[HSE06] PdNi3Ga3Al (No. 146), neutral nickel antisite on the aluminum site (Ni(Al)), pure-element reservoirs, 32-atom supercell (remark: doubtful: it includes the strain energy of another functional's geometry): formation energy = 2.4 eV